Task: estimate the MACE-MPA-0 (machine-learned potential) result for CaNi₄Si₆ in I4̄2m.
Answer: formation energy -0.40 eV/atom

Q: What does MACE-MPA-0 (machine-learned potential) give for NbO₄Sc in C2/m?
A: The formation energy is -3.19 eV/atom.

Q: What does r²SCAN give for CaSn₂Y in P4/mmm?
A: The formation energy is -0.71 eV/atom.

Q: What does SevenNet-0 (machine-learned potential) give for B₄MoV₃ in Pm?
A: The formation energy is -0.78 eV/atom.

Task: estimate the r²SCAN result for Tm2Pd2In in P4/mbm.
Answer: formation energy -0.89 eV/atom

Task: estimate the vdW-DF3-opt1 result for Al₃Cu₂RhZr₃ in P6̄2m (remark: doubtful: it includes the strain energy of another functional's geometry).
Answer: formation energy -0.61 eV/atom

Task: estimate the r²SCAN+SOC result for CaHgSn in P6₃mc (remark: doubtful: it includes the strain energy of another functional's geometry).
Answer: formation energy -0.65 eV/atom

Task: estimate the SCAN+rVV10 result for AlIn₄P₂Sb₃ in Cm (remark: doubtful: it includes the strain energy of another functional's geometry).
Answer: formation energy -0.20 eV/atom

Q: What does HSE06 give for HfNbPt2Ge2 in Pmn21 (remark: doubtful: it includes the strain energy of another functional's geometry)?
A: The formation energy is -0.88 eV/atom.

Task: estimate the r²SCAN result for Hf2Zr2Pt3Au in I4mm.
Answer: formation energy -0.84 eV/atom

Q: What does MACE-MPA-0 (machine-learned potential) give for MgCd2SSe2 in Cmc21?
A: The formation energy is -0.87 eV/atom.

Q: What does r²SCAN+SOC give for SrRhGa in P4/nmm (remark: doubtful: it includes the strain energy of another functional's geometry)?
A: The formation energy is -0.70 eV/atom.

Task: estimate the r²SCAN result for Li3Al2GaO6 in C2/m (remark: doubtful: it includes the strain energy of another functional's geometry).
Answer: formation energy -2.74 eV/atom

Q: What does PET-MAD-S 1.6 (machine-learned potential) give for Ag₂Ga₂SeTe₃ in Fmm2?
A: The formation energy is -0.37 eV/atom.

Q: What does r²SCAN give for CsK2AsO4 in I-42m?
A: The formation energy is -1.85 eV/atom.

Task: estimate the LDA result for Ca₂GaPd₆ in C2/m (remark: doubtful: it includes the strain energy of another functional's geometry).
Answer: formation energy -0.62 eV/atom

Task: estimate the rVV10 result for Al₂Mg₂S₃Te₂ in P3̄m1.
Answer: formation energy -1.08 eV/atom

Task: estimate the HSE06 result for CrIrTiZn in F4̄3m (remark: doubtful: it includes the strain energy of another functional's geometry).
Answer: formation energy -0.57 eV/atom

Task: estimate the r²SCAN result for BaO₆Ru₂Sr in P6₃/mmc.
Answer: formation energy -2.04 eV/atom

Task: estimate the r²SCAN+SOC result for NbPt₅V₄ in P4/mmm (remark: doubtful: it includes the strain energy of another functional's geometry).
Answer: formation energy -0.61 eV/atom

Q: What does r²SCAN give for In2Ga2STe5 in Cm?
A: The formation energy is -0.45 eV/atom.

Task: estimate the LDA result for Ba6GaSb2 in P-62m (remark: doubtful: it includes the strain energy of another functional's geometry).
Answer: formation energy -0.76 eV/atom

Q: What does PET-OMat-S (machine-learned potential) give for Co₃Mn₂Ni₂Pt in Cmmm?
A: The formation energy is -0.07 eV/atom.

Task: estimate the r²SCAN result for Cl₈F₄KRb₃ in I4/mmm.
Answer: formation energy -1.54 eV/atom

Task: estimate the LAK result for Cu2HgSnSe3S in Cm (remark: doubtful: it includes the strain energy of another functional's geometry).
Answer: formation energy -0.32 eV/atom

Q: What does r²SCAN+D3(BJ)-ATM give for Br₅ClCs₂Ir in I4mm (remark: doubtful: it includes the strain energy of another functional's geometry)?
A: The formation energy is -1.38 eV/atom.

Q: What does PBEsol give for GdO₆Sc₂Y in Pmn2₁?
A: The formation energy is -3.62 eV/atom.

Task: estimate the PBEsol result for Ca₈Ga₂Si in C2/m.
Answer: formation energy -0.31 eV/atom

Task: estimate the vdW-DF2 result for Lu₃O₄P₄YZn₄ in Pm (remark: doubtful: it includes the strain energy of another functional's geometry).
Answer: formation energy -1.94 eV/atom

Q: What does PBEsol give for MgTiZn in P4/nmm?
A: The formation energy is -0.10 eV/atom.

Task: estimate the r²SCAN result for CuTi₃ in P4/mmm.
Answer: formation energy -0.06 eV/atom

Q: What does OFR2 give for GaO₄Ta in Pnc2 (remark: doubtful: it includes the strain energy of another functional's geometry)?
A: The formation energy is -2.50 eV/atom.